DFT results

Calculations on the surface step Al(CH3)3(ads) → Al(CH3)2(ads) + CH3(ads) on Al/Ir-terminated IrAl(110) with a preadsorbed CH3 coverage of 7.8 nm⁻² (lateral cell area: 1.02 nm²) with RPBE//rev-vdW-DF2 (remark: the surface itself rearranges; the layer rearranges into a higher form than its reference, and a lower one may exist; the clean surface was searched harder than the layer; getting through the layer probably has a higher barrier; no saddle was found on the path; it binds differently on the clean surface; the clean surface's value is doubtful) yield an energy of the proposed path's top less that on the clean surface, both relative to the gas of 4.03 eV.